DFT results

Q: What does hybrid DFT (HSE06) give for CoMg3In (P4/mmm) (remark: doubtful: the cell and its end members may not have kept one structure)?
A: The energy of mixing from CoIn4 and CoMg4 in the Pm-3m structure is -64.02 meV/atom.